LiHCl₂ (space group Pmn2₁, No. 31) by r2SCANh → heat of formation -1.3 eV per atom